Simulation summary

compound	symmetry	case	theory	remark	result
Na2SrCoO4	No. 82	-	HSE	-	ΔE_f -1.67 eV per atom
ScPoBr	Pmmn	sheet, 2 layers	HSE06+D3	-	CBM depth below vacuum 4.12 eV
Mg5AuZn2	No. 140	-	GGA-PBEsol	-	density of electronic states g(E) within roughly 0.4 eV on either side of the Fermi level 0.306 states/eV per atom; G_VRH 29.78 GPa; Young's modulus (Voigt–Reuss–Hill average) 75.87 GPa; elastic stiffness constant C11 101.3 GPa; elastic stiffness constant C12 33.59 GPa; elastic stiffness constant C13 43.22 GPa
CaMgNiGe2	No. 119	zirconium at the calcium position, 1 out of 5	r²SCAN	-	lattice constant a 4.050 angstrom; unit-cell edge length c 10.95 angstrom; average bond length at the dopant site (16 nearest neighbors) 3.226 angstrom; change in cell volume per atom -2.851 %
RbTbZnTe3	Cmcm	-	r²SCAN	not the ground state	theoretical maximum gap around the Fermi energy 0.861 eV; theoretical energy separation between the highest filled and lowest empty states 0.861 eV
Ru2Al3	I4/mmm	(101) surface, 12.0 Å film	mTASK	-	density of electronic states g(E) within roughly 0.2 eV on either side of the Fermi level 0.280 states/eV per atom
Y4Ag3Ga	R-3m	neutral Ag-on-Y antisite (next to 5 Ag and 3 Ga), 32-atom cell	HISS	-	density of electronic states g(E) within roughly 0.4 eV on either side of the Fermi level 0.533 states/eV per atom
SrCaMg8Ge6	I4/mmm	-	WC	-	density of electronic states g(E) within roughly 0.4 eV on either side of the Fermi level 0.196 states/eV per atom; enthalpy of mixing ΔH_mix from the P4/mmm end members SrMg4Ge3 and CaMg4Ge3 0.891 meV per atom